Simulation summary

Q: What does r2SCAN with HSE06 band edges give for a Fe dopant on a Ga site (Fe_Ga) in beta-Ga2O3 (4i Wyckoff site, 6 O neighbours, mean distance 2.00 Å) (remark: the carriers may be the host's own; a charge may not be stable; this method missed its lab check on levels)?
A: The ZPL energy for electron capture by the +2 charge state is 3.38 eV, the Franck–Condon relaxation energy on electron trapping by the +2 charge state is 0.61 eV, the mean phonon energy Eph for capture of an electron by the +2 charge state is 70 meV, the Huang–Rhys factor S (lower bound, electron capture, q = +2) is 8.7, the classical barrier for nonradiative electron capture in the +2 charge state is 3.12 eV and the emission FWHM at 300 K for electron capture in charge state +2 is 0.52 eV.

Task: estimate the r2SCAN+rVV10 result for one triplet O2 molecule in amorphous SiO2 containing one OH for every six silicon atoms (simulated as Si36O75H6) (bottleneck of the migration path in one cell (ring of 7 Si, 7 O), centred 2.12 Å from the nearest unperturbed host atom, with a shortest contact of 2.20 Å between O and H) (remark: the glass is a bond-switching model; the search can miss sites where the gas takes an electron or reacts).
Answer: jump distance 6.4 Å, Δr_max of the glass atoms (initial to final state of the jump) 0.3 Å, energy barrier for that single jump from its higher-energy side at coarser settings 0.92 eV and single-hop migration barrier from the deeper site (coarser settings) 1.24 eV

Q: What does harmonic transition-state theory on RPBE//rev-vdW-DF2 give for the reaction Al(CH3)ClI* → Al(CH3)I* + Cl* on Al/Sc-terminated Al3Sc(111)?
A: The decadic logarithm of the forward rate coefficient in s⁻¹ at 200 °C is 9.0, the decadic logarithm of the forward rate coefficient in s⁻¹ at 300 °C is 9.6, the decadic logarithm of the forward rate coefficient in s⁻¹ at 400 °C is 10.1, the log10 of the reverse rate constant in s⁻¹ at 300 °C, per site at unit coverages is 9.3 and the log10 of the reaction probability per incident gas molecule at 300 °C is 0.0.

Task: estimate the ωB97X-D3(BJ) result for the gas-phase reaction Si(CH3)2(N(CH3)2)2 + B(OH)(OSiH3)2 → Si(CH3)2(N(CH3)2)(OB(OSiH3)2) + HN(CH3)2 (second reactant: a molecular model of boron's hydroxyl; surface modeled: silica).
Answer: reacting Si-N bond length in reactant 1 1.73 Å, Si-N Mayer BO (reacting bond, reactant 1) 1.09, first reactant's Hirshfeld charge on silicon 0.43 e, H–O bond length (reacting bond, second reactant) 0.96 Å and MBO of the reacting H–O bond in reactant 2 0.91

Task: estimate the ωB97M-V/SMD//B3LYP-D4 with no outer waters result for HCN(aq) (singlet, protonated at C; ligand, in any protonation state: cyanide).
Answer: IAO partial charge of the most negatively charged donor atom -0.37 e

Task: estimate the RPBE//rev-vdW-DF2 result for the reaction CH3NCH2* → CH3NCH* + H* on Co(0001).
Answer: activation energy (Ea) relative to the adsorbed reactant state 0.21 eV and apparent activation barrier, referenced to the gas-phase reactant -0.12 eV

Q: What does r2SCAN-D4/SMD//B3LYP-D4 give for the reaction in water of the HF2⁻ anion with the silicon nitride model compound Si(NH2)(OH)2-NH2 to break the Si–N bond (associative attack at 1 molar etchant, with 3 more water molecules included explicitly) (remark: this method missed its lab check; ωB97M-V's Si-N barriers are far below those from measured etch rates)?
A: The Gibbs free energy of activation ΔG‡ at 25 °C for the greatest climb from the reactants or any previously reached minimum is 40.2 kJ mol⁻¹ and the decadic logarithm of the Eyring–Polanyi rate per bond in s⁻¹ at 25 °C with etchant at 1 mol dm⁻³ is 5.8.

Q: What does TASK give for a Ga dangling bond (backed by three N) near the interface of SiO2 on GaN(1-100) (0.7 Å into the GaN from interface 2) (remark: one site in one model; shallow levels aren't counted)?
A: The preferred charge state in the p-type limit (Fermi level at the GaN VBM) is 1 e and the stable defect charge state at EF = EC of GaN is 0.00 e.

Q: What does PBEsol give for Co-doped Σ5 (210)[001] symmetric tilt grain boundary in fcc Ir (Ir-site substitution, solute areal density 6.05 nm⁻²)?
A: The cobalt solute magnetic moment is 1.28 μ_B.

Q: What does rev-vdW-DF2 give for atomic H on the Al/Ni-terminated NiAl(110) surface (the most weakly bound atom of an adsorbed layer of 10.0 H atoms/nm² (7 per cell), with the others left on the surface, most stable site)?
A: The largest atomic displacement in the host lattice caused by all the cell's hydrogen atoms together is 0.41 Å and the lattice distortion energy of the host per cell, induced by all H atoms together is 0.82 eV.

Task: estimate the PBEsol result for alpha-Mg (remark: not checked against measurements).
Answer: AFS (sum of spin-up and spin-down) 32.4 Å⁻², Fermi velocity averaged over the Fermi surface 11.6 ×10⁵ m/s and DOS at EF 0.415 states/(eV atom)

Task: estimate the LAK + Landauer transport result for the Si-terminated fluorite CoSi2(111) / C54 TiSi2(001) junction (written from lowest layer to highest, supercell of 7:4 surface cells, strained by no more than 2.3%, each crystal's close-packed rows at 10° to those just beneath, a-axis shortest, c-axis longest) (remark: the same calculation in r2SCAN missed its lab check on sharp joins of pure metals; an idealized interface).
Answer: resistance–area product (RA) 2.28 fΩ m², average electron reflection probability R from the lower CoSi2 side 68.8 %, mean electron reflection probability, upper TiSi2 side 49.7 % and Landauer conductance per unit area 0.2604 ×10¹⁵ S/m²

Task: estimate the r2SCAN on r2SCAN+rVV10 geometries result for a C atom (bonded to 3 H and C; one of 4 alike) of intact adsorbed SiH3(NiPr2) on bare TiN(100) (coverage 0.86 per nm²) (remark: the hole is probably overscreened in this small cell; a charge-transfer final state, so the main line may lie higher).
Answer: atoms-in-molecules (AIM) charge on C with the core vacancy present and its charge counted -1.18 e and Bader electrons gained by the adsorbate upon core-hole creation (overestimates the charge transfer) 0.65

Task: estimate the r2SCAN-D4//ωB97X-D3(BJ) result for the gas-phase electron-impact dissociative ionization e + CF2Cl2 → CF2Cl⁺ + Cl + 2e.
Answer: minimum energy thermochemically required for the reaction at 0 K 11.88 eV

Task: estimate the rev-vdW-DF2 result for the reaction Mo(C6H6)2(g) + Si2Cl6(g) + 3 H2(g) → MoSi2(s) + 2 C6H6(g) + 6 HCl(g) (remark: this method missed its lab check, putting depositions too far uphill).
Answer: E_elec(products) − E_elec(reactants) 1.44 eV, free energy change of the reaction at 200 °C, 1 bar of each gas -0.74 eV, free energy change of the reaction at 300 °C, 1 bar of each gas -1.19 eV and free energy change of the reaction at 400 °C, 1 bar of each gas -1.63 eV

Q: What does r2SCAN give for B on Si's site next to Zr on Si's site in alpha-quartz SiO2 (P3221) (charge -1) (remark: such values missed their lab check)?
A: The initial-state O 1s core-level binding energy shift relative to the pristine crystal for an atom 4.2 Å from the defect center is -0.87 eV and the initial-state Si 2p core-level binding energy shift relative to the pristine crystal for an atom 4.7 Å from the defect center is -0.87 eV.

Q: What does LAK on r2SCAN geometries give for an O atom (bonded to 1 In and 3 Zn; 3.85 Å from the defect) at an O vacancy holding one H (charge -1; as H on metal; the missing O was bonded to 1 In and 2 Zn; nearest metals Zn at 1.9 Å, Zn at 2.3 Å, Zn at 2.9 Å, In at 2.9 Å and Zn at 3.3 Å) in amorphous In-Ga-Zn-O (In:Ga:Zn = 1:1:2) (remark: such values missed their lab check; a learned potential made the glass; it may ionize in a larger cell; metals trap two of the electrons, and in HSE06 such forms are almost never as stable as charge +1; includes a lasting rearrangement of the glass)?
A: The nuclear quadrupole coupling constant C_Q of ¹⁷O is -2.87 MHz.

Q: What does unimolecular rate theory on PBE0-D3(BJ) give for gaseous HCl (p = 10 Pa, p(N2) = 100 Pa) (remark: the same calculation in ωB97M-V missed its lab check on main-group rates)?
A: The lg(k_upper / s⁻¹) at 100 °C, one-step unimolecular decomposition, sum over channels is -51.6, the lg(k_upper / s⁻¹) at 200 °C, one-step unimolecular decomposition, sum over channels is -39.3, the lg(k_upper / s⁻¹) at 300 °C, one-step unimolecular decomposition, sum over channels is -31.2 and the lg(k_upper / s⁻¹) at 400 °C, one-step unimolecular decomposition, sum over channels is -25.6.

Q: What does RPBE give for methanol on clean Mo(110) (molecularly adsorbed at 0.89 per nm²) (remark: the same calculation in r2SCAN+rVV10 missed its lab check; at best metastable, as a reacted form is lower in r2SCAN+rVV10)?
A: The Ead (negative values indicate attraction to the surface) is -0.31 eV.

Q: What does PBE0-D3(BJ) give for gaseous [InMe2(NMe2)]2?
A: The molecular dipole is 0.42 D, the energy of the highest occupied molecular orbital is -6.37 eV, the calculated E_gap (HOMO-LUMO) is 5.91 eV, the zero point energy is 806.0 kJ mol⁻¹, the S⦵(298 K) is 645 J/(mol K) and the ω of the strongest IR band (harmonic) is 2981 cm-1.

Task: estimate the CCSD(T)//ωB97X-D3(BJ) result for the polar dissociation of an isolated CF3CF2CH3 molecule to CH3CF2CF2⁺ and F⁻ by electron impact (parent molecule: 1,1,1,2,2-pentafluoropropane) (remark: not checked against measurements).
Answer: minimum energy thermochemically required for the reaction at 0 K 10.63 eV

Task: estimate the r2SCAN+rVV10 result for the band of the symmetric N-H stretch of hydrogen-bonded NH2 bonded to Si (one mode per cell) at the reacting site after the step Mo(CO)6 → Mo(CO)5* + CO on (0001) face of beta-Si3N4 carrying 6.0 NH2 sites and 6.0 NH sites per nm² (simulation cell of 1.5 nm²) (remark: such values missed their lab check in r2SCAN+rVV10; the product may have lower forms; rough for a hydrogen-bonded group).
Answer: anharmonicity-corrected wavenumber (Morse model) 3352 cm-1

Task: estimate the r2SCAN result for N on O's site in amorphous In-Ga oxide (In:Ga = 2:1) (at an O site originally bonded to In at 2.14 Å, In at 2.16 Å, In at 2.20 Å, In at 2.38 Å) (remark: a learned potential made the glass; not checked against measurements, and a related check on crystals missed; a single hole may be bound too weakly; one site in one model).
Answer: effective Hubbard correlation energy U of the defect -0.35 eV

Q: What does PBEsol give for the band of the symmetric C-H stretch of CH3 bonded to N (2 modes per cell) at the reacting site after the step O-H* + SiMe2(NMe2)2 → O-SiMe2(NMe2)* + HNMe2 on hydroxylated alpha-Al2O3 (0001) carrying 15.3 × 10¹⁴ bridging OH/cm² (simulation cell of 1.4 nm²) (remark: the product may have lower forms)?
A: The mean bond length ⟨r⟩ of the stretching bonds is 1.111 Å.